Simulation summary

RPA@r2SCAN predicts that Zn2HfSiO6 (space group R3, No. 146) has a mixing enthalpy with respect to R3c ZnHfO3 and R3c ZnSiO3 of -4.222 meV atom⁻¹.